Simulation summary

a mean-field microkinetic model on RPBE//rev-vdW-DF2 (worse than guessing on published processes) predicts that thermal ALD of Rh on Rh(111) from [RhCl(CO)2]2, then H2O (doses: 10 Pa for 2 s then 100 Pa for 10 s, with 5 s purges) (remark: this model missed its lab check; the model has no sink for the precursor's carbon, so any that stays limits growth; unlimited, CVD-like growth from an endless supply of gas) has a net growth per cycle (GPC) of Rh at 200 °C of 10 atoms/nm², a net growth per cycle (GPC) of Rh at 300 °C of 880 atoms/nm² and a net growth per cycle (GPC) of Rh at 400 °C of 2700 atoms/nm².